Calculated properties

tetragonal Ca$_{5}$Pt$_{3}$(112) slab (I4/mcm, tetragonal) | DFT (r2SCAN) | work function Φ: 2.72 eV
YNiSn3 (Cmmm), (100) surface, no spin | DFT (r2SCAN) | work function Φ: 4.26 eV
tetragonal LiBC(100) slab (I4$_{1}$md, tetragonal) | DFT (r2SCAN) | work function Φ: 3.32 eV
tetragonal MnCo$_{2}$(102) slab (I4/mmm, tetragonal) | DFT (r2SCAN) | work function Φ: 4.26 eV
tetragonal La$_{2}$Sn(103) slab (I4/mmm, tetragonal) | r²SCAN+rVV10 | work function Φ: 3.25 eV
hexagonal Ti$_{4}$Ta$_{2}$Sn$_{3}$C$_{4}$(0001) slab (P$\bar{6}$m2, hexagonal) | DFT-LDA | work function Φ: 5.14 eV
orthorhombic Ba$_{5}$Ga$_{2}$(201) slab (Ibam, orthorhombic) | DFT (PBEsol) | work function Φ: 2.41 eV
rhombohedral Ti$_{4}$Fe$_{3}$Co(02$\bar{2}$1) slab (R$\bar{3}$m, rhombohedral) | DFT (r2SCAN) | work function Φ: 3.64 eV
Ta2ZnN (P-3m1), (0001) surface | DFT (r2SCAN) | work function Φ: 4.21 eV
orthorhombic Er$_{6}$Cu$_{2}$Al(110) slab (Immm, orthorhombic) | DFT (r2SCAN) | work function Φ: 3.53 eV
(100)-oriented Pd2HoGe surface (#62) | DFT (r2SCAN) | work function Φ: 3.02 eV
cubic PdSbSe(100) slab (P2$_{1}$3, cubic) | RPBE | work function Φ: 4.64 eV